Simulation summary

| crystal | case | theory | remark | result |
|---|---|---|---|---|
| SiH on Rh(211) | in-plane cell area 1.07 nm² | RPBE//rev-vdW-DF2 | - | average formation energy per adsorbate with respect to SiH<sub>4</sub> and H<sub>2</sub> gases, 0.9 adsorbates/nm² -2.18 eV; average formation energy per adsorbate with respect to SiH<sub>4</sub> and H<sub>2</sub> gases, 3.7 adsorbates/nm² -2.08 eV; average formation energy per adsorbate with respect to SiH<sub>4</sub> and H<sub>2</sub> gases, 5.6 adsorbates/nm² -1.90 eV; average formation energy per adsorbate with respect to SiH<sub>4</sub> and H<sub>2</sub> gases, 7.5 adsorbates/nm² -1.73 eV; average formation energy per adsorbate with respect to SiH<sub>4</sub> and H<sub>2</sub> gases, 9.4 adsorbates/nm² -1.61 eV; average formation energy per adsorbate with respect to SiH<sub>4</sub> and H<sub>2</sub> gases, 11.2 adsorbates/nm² -1.49 eV |
| e + PtCl(CO)<sub>2</sub> → Cl + Pt(CO)<sub>2</sub>+ + 2e (dissociative ionization, gas phase) | - | B2GP-PLYP-D3(BJ)//ωB97X-D3(BJ) | not checked against measurements | thermodynamic threshold energy at 0 K 11.10 eV |
| the gas-phase ligand exchange SiH(CH3)3 + AlH3 → SiH2(CH3)2 + AlH2(CH3) | - | ωB97X-D3(BJ) | - | r_Si–H (new bond in product 1) 1.49 Å; MBO of the newly formed Si–H bond in product 1 0.95; q<sub>Hirshfeld</sub>(Si) in product 1 0.34 e; r_Al–C (new bond in product 2) 1.95 Å; Mayer bond order (MBO) of the newly formed Al–C bond in the second product 1.07; Hirshfeld charge of the aluminum atom in the second product 0.52 e |
| non-crystalline InGaZnO<sub>4</sub> formed by cooling at 270 kelvin per picosecond | O atom (bonded to 1 In, 2 Ga and 1 Zn; 3.26 Å from the defect) at interstitial H (charge -1; as a hydroxyl; nearest metals Ga at 2.2 Å, Ga at 2.3 Å, Ga at 2.6 Å, Zn at 2.7 Å and Ga at 2.8 Å) | LAK on r²SCAN geometries | such values missed their lab check; a learned potential made the glass; metals trap two of the electrons, and in HSE06 such forms are almost never as stable as charge +1; includes a lasting rearrangement of the glass | C_Q (e²qQ/h) of ¹⁷O -3.75 MHz |